cubic BAs [F-43m], N on As's site, charge -1, 1 unpaired electron, N relaxed off the site, no free-carrier scattering, 1e20 defects/cm³ | r²SCAN + T-matrix and Boltzmann transport (remark: this method missed its lab check on dopants that give free carriers; leaves out scattering by the defect's spin or reorientation) | LTC at room temperature with a 20 nm boundary MFP: 17.9 W/m-K | LTC at room temperature with a 100 nm boundary MFP: 44.5 W/m-K | LTC at room temperature with a 1000 nm boundary MFP: 82.8 W/m-K
CH4 adsorption on GaN(0001) covered by NH2 on 0.75 and NH3 on 0.25 of the top Ga atoms, molecularly adsorbed at 0.95 per nm² | r²SCAN+rVV10 (remark: the slab has an unscreened polarization field) | substrate deformation energy E_def,sub: 0.00 eV | adsorbate deformation energy: 0.00 eV | interaction energy (E_int) of the distorted fragments, adsorbate and surface: -0.14 eV | nonlocal dispersion contribution to the adsorption energy: -0.09 eV | ΔZPE of adsorption: 0.03 eV | maximum adsorbate vibrational wavenumber (harmonic approximation): 3146 cm⁻¹
Ti-doped tetragonal Hf0.5Zr0.5O2 (P42/nmc) with 6.25% of the cation sites substituted, εxx = εyy = -1% referred to the polar phase's (111) plane, this phase's own lowest-energy orientation, one SQS realization, Hf15Zr15Ti2O64 | r²SCAN (remark: not checked against measurements; the tetragonal cell is distorted, and is tetragonal only on average) | mean electronic dielectric constant: 4.89
hydroxylated monoclinic ZrO2(-111), with 4.5 bridging OH per nm², N atom (in C7H12NOZr; bonded to 2 C and Zr, and to Zr of the surface) of the adsorbed product of the step O-Zr(C5H5)(NMe2)2* + H2O → O-Zr(C5H5)(NMe2)(OH)* + HNMe2 (earlier: ZrCp(NMe2)3 binds at O-H and loses NMe2 as HNMe2), coverage 0.75 per nm² | r²SCAN ΔSCF on r²SCAN+rVV10 geometries (remark: not checked against measurements; the product may have lower forms) | N 1s core-level shift (CLS) referenced to N with 2 C and one Zr as bonded neighbors in an isolated ZrCp(NMe2)3 molecule: -0.27 eV | initial-state part of the N 1s shift (relative to N bonded to 2 C and Zr in gaseous ZrCp(NMe2)3): 0.72 eV | final-state (screening) part of the N 1s shift (relative to N bonded to 2 C and Zr in gaseous ZrCp(NMe2)3): -0.99 eV
N vacancy with added H near the interface of pseudomorphic Al0.25Ga0.75N on GaN(0001), Ga-face GaN(0001)/Al0.25Ga0.75N, interface no. 1, 1.6 Å on the GaN side | HSE06 (remark: one site in one model; a metastable level; the passivant doesn't stay bonded at the defect; its depth differs with its charge; this method missed its lab check) | trap energy ET − EV for the +2/+1 transition, with respect to the GaN valence band: 2.53 eV
β-Si3N4, nitrogen-site germanium, N sublattice position coordinated by 3 Si atoms, mean separation 1.73 Å, total spin magnetization 1 μB (charge state +2), 0 μB (charge state +1) | r²SCAN (remark: one charge is never the lowest (negative U); one charge would lose its carrier to a band; from an extrapolated curve; such barriers missed their lab check, and real ones can be far lower) | hole capture barrier from Marcus theory (initial charge state +1): 0.29 eV
4H-SiC, boron interstitial defect, μ_tot(q = 0) = 1 μB, μ_tot(q = -1) = 0 μB | r²SCAN (remark: one charge is never the lowest (negative U)) | generalised configuration coordinate offset ΔQ between the 0 and -1 charge states: 2.01 amu^½ Å | largest shift in atomic position between the relaxed 0 and -1 charge states: 0.34 Å
gaseous V(O)Me, name: methyloxovanadium | r²SCAN-D4//ωB97X-D3(BJ) (remark: not checked against measurements) | vertical ionization potential: 7.99 eV | IE_ad: 7.65 eV | electron affinity (vertical): 1.12 eV | AEA: 1.23 eV | vertical photodetachment energy of the anion: 1.34 eV
Si-O bond breaking by NH3(aq) in SiO2 modeled as a Si(OH)F2-OSiH3 cluster, 3 added explicit waters, c(etchant) = 1 mol/L, along the associative path | DLPNO-CCSD(T)/CBS//B3LYP-D4 plus ωB97M-V/SMD solvation (remark: this method missed its lab check) | activation free energy at 25 °C (largest rise from the reactants or any earlier minimum, on or off the pathway): 87.3 kJ mol⁻¹ | decadic logarithm of the Eyring–Polanyi rate per bond in s⁻¹ at 25 °C with etchant at 1 mol dm⁻³: -2.5
Ge–H oxidation in GeH(SiH3)2–H (SiGe cluster model) by H2O2(aq), oxidation in a single elementary step, 1 molar etchant, 3 more waters included explicitly | ωB97M-V/C-PCM//B3LYP-D4 (remark: this method missed its lab check; B3LYP-D4 and ωB97M-V disagree, so the saddle may be misplaced; probably too high, as this functional overestimates saddles with a long O-O bond; ωB97M-V's barriers for Ge and SiGe are far above those from measured etch rates) | activation free energy at 25 °C (largest rise from the reactants or any earlier minimum): 169.5 kJ mol⁻¹ | decadic logarithm of the Eyring–Polanyi rate per bond in s⁻¹ at 25 °C with etchant at 1 mol dm⁻³: -16.9
isolated I⁰–Pt⁰ atom pair, lowest state found, impact parameter b = 0, vs. Ecm | scalar-relativistic PBE0 (remark: not checked against measurements; lacks spin-orbit coupling, which matters here) | distance of closest approach at 1 eV: 1.937 Å | distance of closest approach at 3 eV: 1.867 Å | distance of closest approach at 10 eV: 1.720 Å | distance of closest approach at 30 eV: 1.523 Å | distance of closest approach at 100 eV: 1.269 Å
CH3C(CH3)N adsorbate on Cu(111) | rev-vdW-DF2 (remark: this method missed its lab check) | formation energy relative to CH4(g), NH3(g) and H2(g): 2.56 eV
NbLiO3 [R3c], LiNbO3-type, (01-12)[0-111] shear, other stress components relaxed | r²SCAN | Nb-O bond length (most elongated bond of this type) under a shear strain of 15.8%: 2.442 Å | Nb-O bond length (most elongated bond of this type) under a shear strain of 16.6%: 2.481 Å | Nb-O bond length (most elongated bond of this type) under a shear strain of 17.5%: 2.531 Å | Nb-O bond length (most elongated bond of this type) under a shear strain of 17.9%: 2.566 Å | Nb-O bond length (most elongated bond of this type) under a shear strain of 18.4%: 2.611 Å | Nb-O bond length (most elongated bond of this type) under a shear strain of 19.2%: 2.722 Å
a-In–Ga–Zn–O with cation ratio In:Ga:Zn = 2:2:1, In atom (bonded to 5 O; 3.48 Å from the defect) at interstitial H (charge -1; as H on metal; nearest metals Ga at 1.8 Å, In at 2.0 Å, In at 2.7 Å, In at 3.0 Å and Ga at 3.0 Å) | HSE06 on r²SCAN geometries (remark: such values missed their lab check, which had only other elements; a learned potential made the glass; usually not the lowest form at this charge) | ¹¹⁵In quadrupolar coupling constant C_Q: 133 MHz
P-doped SiGe (F-43m, 2.2×10²⁰ cm⁻³, 0.926% of Si sites substituted), ordered alloy, periodically repeated neutral dopants, lattice constants fixed at the undoped r2SCAN values, no SOC | r²SCAN (remark: not checked against measurements) | no. of mobile electrons per dopant atom: 1
monoclinic HfO2, oxygen-site hydrogen, O site with CN = 3, q = +1, defect conc. 1E20/cm3, T = 300 K, relaxation-time approx., excl. free-carrier scattering | PBEsol (partly with r²SCAN force constants) + T-matrix and Boltzmann transport (remark: the same calculation in r2SCAN missed its lab check on dopants that give free carriers; the defect's scattering is probably a little low; the host's anharmonic force constants fit less well than usual) | frequency below which phonons carry 50% of the heat: 2.2 THz | phonon mean free path ℓ at which the normalised accumulated κ is 50%: 41 nm
O-transfer step from adsorbed OBO to the Ir(111) surface, OBO* → BO* + O* | RPBE//rev-vdW-DF2 (remark: not checked against measurements) | reaction energy at infinite separation of the adsorbed species: 0.55 eV
step in which adsorbed CH3CCHC(CH2)O and adsorbed O react to give adsorbed CH3CCHC(CH)O and adsorbed OH on Mo(321) | harmonic transition-state theory on RPBE//rev-vdW-DF2 | log10 of the forward rate constant in s⁻¹ at 200 °C, per site at unit coverages: -3.8 | log10 of the forward rate constant in s⁻¹ at 300 °C, per site at unit coverages: -0.9 | log10 of the forward rate constant in s⁻¹ at 400 °C, per site at unit coverages: 1.1 | 300 °C reverse rate constant per site at unit coverages, log10(k/s⁻¹): 3.5
reaction TiCl4* + Si* → TiCl3* + SiCl* on Si/Ti-terminated C54-TiSi2(131) (axes a < b < c) | harmonic transition-state theory on RPBE//rev-vdW-DF2 (remark: the barrier may be too low, as DFT didn't follow the whole path) | log10 of the forward rate constant in s⁻¹ at 200 °C, per site at unit coverages: 5.1 | log10 of the forward rate constant in s⁻¹ at 300 °C, per site at unit coverages: 6.4 | log10 of the forward rate constant in s⁻¹ at 400 °C, per site at unit coverages: 7.4 | 300 °C reverse rate constant per site at unit coverages, log10(k/s⁻¹): 0.9
t-phase ZrO2 (space group P42/nmc) with 6.25 cation% La and 6.25 cation% Ta, 0 GPa, Zr28La2Ta2O64 quasirandom supercell, single configuration | HSE06 (remark: not checked against measurements) | pseudocubic lattice parameter, shortest axis: 5.112 Å | intermediate pseudo-cubic cell parameter: 5.115 Å | longest pseudocubic lattice parameter: 5.272 Å
bare β-Ga2O3(010), surface O atom (bonded to 3 Ga; 1.7 Å below the surface's top heavy atom; one of 8 alike) | r²SCAN+rVV10 (remark: the surface is metastable, as it has a lower form) | shortest O–Ga bond length: 1.85 Å | maximum bond distance r_max(O–Ga): 1.98 Å
Be-doped polar orthorhombic Hf0.5Zr0.5O2 (Pca2₁) with Be on 6.25% of cation sites and charge-compensating vacancies on 3.12% of O sites, 0 GPa, Hf15Zr15Be2O62 quasirandom supercell, single configuration | HSE06 (remark: not checked against measurements) | bulk modulus K (VRH): 198 GPa | Hill-averaged shear modulus: 92 GPa
fluorinated rutile-type SnO2(110) bearing 4.7 terminal and 4.7 bridging F per nm², following O-to-F exchange of 0.8 O/nm² (2 F per O), 1.29 nm^2 surface supercell | HSE06//r²SCAN+rVV10 (remark: a rebuilt layer, which a real surface needn't reach; sensitive to the slab's thickness) | vacuum potential energy step change from the unmodified surface, relative to the deep-slab potential: -0.29 eV
atomistic model 2 of the all-amorphous SiO2-on-InGaZnO4 stack, In atom (bonded to 5 O at 2.12 to 2.19 Å and 1 F at 2.36 Å; bonded to the added F; 1.8 Å into the amorphous InGaZnO4 from the interface) at an O vacancy with added 2 F (charge 0; 1.5 Å into the amorphous InGaZnO4 from the interface) in a stack | PBEsol ΔSCF on HSE06 geometries (remark: atoms' shifts narrowly missed their lab check; one small model of the interface; includes a wider rearrangement of the stack) | ΔBE(In 3d) vs. the interior mean of defect-free amorphous InGaZnO4: 0.65 eV | In 3d ΔBE (initial-state part, ref. mean BE inside a-InGaZnO4 without the defect): 0.49 eV | In 3d final-state shift, referenced to the mean peak position in the interior of the pristine amorphous InGaZnO4: 0.16 eV
GaAs [F-43m], substitutional Mg on the Ga site at the Ga-core 90° Shockley partial, Burgers vector 1/6⟨112⟩, line along ⟨110⟩, glide plane (111), core structure: glide set, with the double-period reconstruction, one defect per 16.0 Å of line | HSE06 on r²SCAN geometries (remark: not checked against measurements; includes the potential of a charged line, which depends on the cell) | core-site defect level (+1/-1) above bulk Ev: 0.74 eV
perovskite BaTiO3 with 4 Zr for Ti in 8 formula units, one quasi-random cell, stress-free, space group Cc, pseudocubic axes a ≤ b ≤ c, single domain at 0 K and fixed strain | GGA-PBEsol (remark: the same calculation in r2SCAN+rVV10 missed its lab check; the cell is polar, so this may be a frozen ferroelectric's response) | lowest principal value of the static dielectric constant κ: 73.7 | intermediate principal static relative permittivity: 86.3 | largest principal zero-frequency dielectric constant: 95.3
reaction Ru(Me-amd)* + H* → Ru* + HMe-amd* on Ru(10-11), HMe-amd: N,N'-dimethylacetamidine, Me-amd: N,N'-dimethylacetamidinate | optB88-vdW//rev-vdW-DF2 (remark: this method puts whole depositions too far uphill) | reaction energy at infinite separation of the adsorbed species: 0.08 eV
V_Ge center in the near-interface region of SiO2-on-Si0.75Ge0.25(001) with Si0.75Ge0.25 strained in plane to Si, in the Si0.75Ge0.25, 6.3 Å away from interface 1, site bonded to 1 germanium and 3 silicon atoms | HISS (remark: one site in one model; a nearby site is lower; a lower state of another sort isn't counted; the same calculation in HSE06 missed its lab check) | spacing of the (q/q−1) and (q+1/q) charge transition levels, U_eff = ε(q/q−1) − ε(q+1/q), at q = 0: 0.30 eV
gaseous NiHI, name: hydridoiodonickel | ωB97M-V//ωB97X-D3(BJ) | ground-state multiplicity: 3
zinc-blende InAs [F-43m], Pd on In's site | DD-RSH-CAM (remark: spin-orbit coupling matters here, and is left out; less sure for a partly filled d or f shell; a lower state may be missing; a charge may not be stable; this method missed its lab check) | (−/0) thermodynamic transition level above the valence band edge: 0.48 eV | (−/0) thermodynamic transition level below the conduction band edge: 0.06 eV
InBr3 on hydroxylated α-cristobalite SiO2(101) with 4.9 Q3 silanols per nm², molecularly adsorbed at 0.61 per nm² | rev-vdW-DF2//r²SCAN+rVV10 (remark: the same calculation in r2SCAN+rVV10 missed its lab check; counts from the monomer, though the vapour can be largely dimers) | adsorbate binding energy Eb (more negative = stronger binding): -1.04 eV
AlN [P63mc], interstitial H at the perfect basal screw dislocation, Burgers vector 1/3⟨11-20⟩, line along ⟨11-20⟩, core structure: shuffle set, in the middle of a six-membered ring, one defect per 12.4 Å of line | r²SCAN (remark: this method missed its lab check in Si) | segregation energy to the dislocation with EF at VBM + 0.28 eV, sign chosen so that positive means attraction: 1.20 eV | segregation energy to the dislocation with EF at VBM + 4.6 eV, sign chosen so that positive means attraction: 0.30 eV